| Compound | Symmetry | Functional | Result |
|---|---|---|---|
| Mg2Zr4Ti | #65 | DFT (r2SCAN) | states at the Fermi level per eV per atom of its element (Zr 4d) 0.85; states at the Fermi level per eV per atom of its element (Ti 3d) 1.08 |
| YTaCo4B4 | P4/mmm | DFT (r2SCAN) | states at the Fermi level per eV per atom of its element (Y 4d) 0.39; states at the Fermi level per eV per atom of its element (Ta 5d) 0.88; states at the Fermi level per eV per atom of its element (Co 3d) 0.73; states at the Fermi level per eV per atom of its element (B 2p) 0.15 |
| Mg2Pd3Al5 | #36 | DFT (r2SCAN) | states at the Fermi level per eV per atom of its element (Pd 4d) 0.14; states at the Fermi level per eV per atom of its element (Al 3p) 0.35 |
| GdNiGe2 | #63 | DFT (r2SCAN) | states at the Fermi level per eV per atom of its element (Gd 5d) 0.44; states at the Fermi level per eV per atom of its element (Gd 4f) 0.049; states at the Fermi level per eV per atom of its element (Ni 3d) 0.46; states at the Fermi level per eV per atom of its element (Ge 4s) 0.055; states at the Fermi level per eV per atom of its element (Ge 4p) 0.22 |
| La3PtCu3 | Imm2 | DFT (r2SCAN) | states at the Fermi level per eV per atom of its element (La 5d) 1.27; states at the Fermi level per eV per atom of its element (La 4f) 0.11; states at the Fermi level per eV per atom of its element (Pt 5d) 0.14; states at the Fermi level per eV per atom of its element (Cu 3d) 0.085 |
| Pd2Al | #62 | DFT (r2SCAN) | states at the Fermi level per eV per atom of its element (Pd 4d) 0.26; states at the Fermi level per eV per atom of its element (Al 3p) 0.40 |
| Sc6ZnBi2 | #189 | DFT (r2SCAN) | states at the Fermi level per eV per atom of its element (Sc 3d) 0.63; states at the Fermi level per eV per atom of its element (Zn 3d) 0.017; states at the Fermi level per eV per atom of its element (Bi 6s) 0.001; states at the Fermi level per eV per atom of its element (Bi 6p) 0.074 |
| Hg2Ga2Br7 | Cm | r2SCAN+rVV10 | states at the Fermi level per eV per atom of its element (Hg 5d) 0.019; states at the Fermi level per eV per atom of its element (Ga 4s) 0.045; states at the Fermi level per eV per atom of its element (Ga 4p) 0.046; states at the Fermi level per eV per atom of its element (Br 4p) 0.095 |
| HfCoNiAl | #216 | DFT (r2SCAN) | states at the Fermi level per eV per atom of its element (Hf 5d) 0.31; states at the Fermi level per eV per atom of its element (Co 3d) 0.11; states at the Fermi level per eV per atom of its element (Ni 3d) 0.17; states at the Fermi level per eV per atom of its element (Al 3p) 0.14 |
| Nd5Co19B6 | #191 | DFT (r2SCAN) | states at the Fermi level per eV per atom of its element (Nd 5d) 0.28; states at the Fermi level per eV per atom of its element (Co 3d) 0.62; states at the Fermi level per eV per atom of its element (B 2p) 0.16 |
| LaPd3Se4 | #223 | DFT (r2SCAN) | states at the Fermi level per eV per atom of its element (La 5d) 0.021; states at the Fermi level per eV per atom of its element (La 4f) 0.066; states at the Fermi level per eV per atom of its element (Pd 4d) 0.49; states at the Fermi level per eV per atom of its element (Se 4p) 0.32 |
| Hf2Ir2Au | P4/mbm | DFT (r2SCAN) | states at the Fermi level per eV per atom of its element (Hf 5d) 0.72; states at the Fermi level per eV per atom of its element (Ir 5d) 0.28; states at the Fermi level per eV per atom of its element (Au 5d) 0.059 |